First-principles data

According to CCSD(T)//ωB97X-D3(BJ), the gas-phase dissociative ionization e⁻ + NMe2Pr → CH3NCH2CH2CH3⁺ (rearranged) + CH3 + 2 e⁻ (parent molecule: N,N-dimethylpropylamine) has a 0 K thermochemical limit for the reaction of 8.39 eV.
According to B2GP-PLYP-D3(BJ)//ωB97X-D3(BJ), the gas-phase dissociative electron attachment e⁻ + B(SMe)3 → B(SMe)2 + SMe⁻ (remark: not checked against measurements) has a 0 K thermochemical limit for the reaction of 2.46 eV.